Computed values

Task: estimate the DFT (PBEsol) result for SrPbTeO6 in P312, no. 149 (remark: without LO-TO splitting).
Answer: highest-frequency Γ mode without LO–TO splitting 655 cm^-1

Task: estimate the PET-OMAD-S (machine-learned potential) result for Cu2RhAl3 in P4/mmm (remark: without LO-TO splitting).
Answer: highest-frequency Γ mode without LO–TO splitting 354 cm^-1

Q: What does MACE-MPA-0 (machine-learned potential) give for intermetallic PtCuAl in Imma, no. 74 (remark: without LO-TO splitting)?
A: The highest-frequency Γ mode without LO–TO splitting is 427 cm^-1.

Task: estimate the PET-MAD-S 1.6 (machine-learned potential) result for Y6Te2S in C2/m, no. 12 (remark: without LO-TO splitting).
Answer: highest-frequency Γ mode without LO–TO splitting 259 cm^-1

Q: What does PET-MAD-S 1.6 (machine-learned potential) give for SrMg2AlGe (strontium magnesium aluminum germanide) in I4mm, no. 107 (remark: without LO-TO splitting)?
A: The highest-frequency Γ mode without LO–TO splitting is 325 cm^-1.

Task: estimate the MACE-MPA-0+D3(BJ) (machine-learned potential) result for C2H8Cl2N4Se2Zn in P-1, no. 2 (remark: without LO-TO splitting).
Answer: highest-frequency Γ mode without LO–TO splitting 3517 cm^-1

Task: estimate the SevenNet-l3i5 (machine-learned potential) result for intermetallic Y8Fe in P-62m, no. 189 (remark: without LO-TO splitting).
Answer: highest-frequency Γ mode without LO–TO splitting 153 cm^-1

Q: What does hybrid DFT (HSE06) give for RbNCO in R3m (remark: without LO-TO splitting)?
A: The highest-frequency Γ mode without LO–TO splitting is 2257 cm^-1.

Q: What does SevenNet-l3i5 (machine-learned potential) give for Cu2ZnZrSe3Te in Cm (remark: without LO-TO splitting)?
A: The highest-frequency Γ mode without LO–TO splitting is 235 cm^-1.

Task: estimate the DFT (PBEsol) result for CoNb2O6 (cobalt niobium oxide) in C2/m, no. 12 (remark: without LO-TO splitting).
Answer: highest-frequency Γ mode without LO–TO splitting 824 cm^-1

Task: estimate the MACE-MPA-0 (machine-learned potential) result for Cd3HgS2Te2 in R3m, no. 160 (remark: without LO-TO splitting).
Answer: highest-frequency Γ mode without LO–TO splitting 247 cm^-1

Task: estimate the hybrid DFT (HSE06) result for Ag4SnSb in P4mm (remark: without LO-TO splitting).
Answer: highest-frequency Γ mode without LO–TO splitting 147 cm^-1